First-principles data

W2Zr2S5Se3 (P3m1) by rev-vdW-DF2 => DOS within ~0.4 eV of E<sub>F</sub> 0.354 states/eV per atom
TaO2 (Fm-3m) by WC => DOS within ~0.2 eV of E<sub>F</sub> 1.422 states/eV per atom, avg. Fermi velocity v<sub>F</sub> 1.846 10⁵ m/s
CoI<sub>3</sub> (#12), +0.8% uniaxial strain along [010] by SCAN0 => calculated energy band gap 2.58 eV
scheelite-type NaO4I (I41/a), +1% biaxial strain in the (001) plane, other dimensions held by PBEsol => ΔE vs. the undeformed cell 0.272 meV atom⁻¹, avg. in-plane stress (+ = tension) 0.702 GPa